Simulation summary

Q: What does r²SCAN give for PrBO3 [Pnma]?
A: The b-axis hole mass m_h,b is 0.81 m0, the hole mass parallel to the c-axis is 1.0 m0 and the m*_h,a is 20 m0.

Q: What does r²SCAN+rVV10 give for Pu3K3TeS8 [No. 166]?
A: The hole effective mass in the ab plane is 47 m0.

Task: estimate the r²SCAN+U result for UNaI4Cl2 [No. 5].
Answer: m*_h (3° off [101]) 1.0 m0, m*_h (2° off [10−1]) 7.5 m0 and b-axis hole mass m_h,b 33 m0

Q: What does r²SCAN+rVV10 give for CaSr2BaSb2O [No. 107]?
A: The hole effective mass in the ab plane is 0.27 m0 and the hole mass parallel to the c-axis is 12 m0.